1. Mg3CdV2F12 (Cmm2): r2SCAN+U (remark: the magnetic order is undecided) magnetic moment per atom 0.33 Bohr magnetons per atom